4H-silicon carbide, As_Si–O_i pair, 4H polytype, charge 0, spin 1/2, on the quasi-cubic site of Si, about C1 symmetry, nucleus: C with 4 Si at 1.88 to 1.90 Å, 3.52 Å from the atom with the most spin by HSE (remark: this charge is never the stable one; probably depends on the cell's size) -> ¹³C isotropic hyperfine parameter a_iso 35.1 MHz, b(¹³C) (where A∥ = a + 2b) 0.26 MHz, site spin magnetisation (Voronoi-cell integration) 0.007 electrons, PAW-sphere s spin population of the atom 0.005 electrons, atomic p spin population ρ_p (PAW sphere) 0.001 electrons